First-principles data

## MgSc3N (space group P1), neutral missing Sc atom (site 1 of 6), cell size N_atoms = 30
DFT (PBEsol) results
DOS near E_F (about ±0.4 eV): 0.996 states/eV per atom

## NbMo8 (space group I4/mmm)
DFT (r2SCAN) results
DOS near E_F (about ±0.2 eV): 0.501 states/eV per atom

## Mg3Ge2 (space group P4/mbm)
LAK results
theoretical band gap: 0.0 eV

## Zr2AuAl2 (space group C2/m), Pd substituting for Au, 25% Pd
rev-vdW-DF2 results
DOS near E_F (about ±0.4 eV): 0.682 states/eV per atom

## CsCl-type PdAl
DFT (PBEsol) results
atomic volume: 14 Å³ per atom

## ZrVCu2Ge4 (space group P4mm), Al substituting for Ge (next to 4 Cu and 4 V), 1 in 16
DFT (r2SCAN) results
cell length a: 3.701 Å
c: 8.871 Å
doped-site bond distance d_avg, averaged over the 8 nearest neighbours: 2.610 Å
per-atom volume change ΔV/V_0: -0.137 %

## Ti3VC2Sb2 (space group P3m1)
PET-OMAD-S (machine-learned potential) results
elastic constant C44: 97.92 GPa
VRH Poisson's ratio: 0.272
longitudinal sound speed in the polycrystalline material: 6.163 km/s
S-wave velocity of the polycrystalline material: 3.449 km/s
θ_D from the mean sound velocity: 472.6 K

## La5Sb3Br (space group P6_3/mcm), neutral missing Br atom, cell size N_atoms = 36
optB88-vdW results
DOS near E_F (about ±0.4 eV): 0.785 states/eV per atom

## CrMo3C2N2(11-20) surface (space group P3m1), 5.6 Å slab
DFT (r2SCAN) results
average nearest-neighbour interatomic distance: 2.015 Å
film thickness measured between the outermost atomic centers: 4.228 Å
closest atom–atom distance: 1.948 Å

## Ba2MgO3(001) surface (space group C2/c), 18.7 Å slab
hybrid DFT (HSE06) results
theoretical band gap: 3.9 eV

## BaAg2Al2 (space group P4/nmm)
DFT (PBEsol) results
DOS near E_F (about ±0.4 eV): 0.628 states/eV per atom

## Ti8CN4 (space group R-3m), neutral missing N atom (site 1 of 2), 26-atom supercell, referenced to the pure elements
DFT (r2SCAN) results
formation enthalpy: 4.2 eV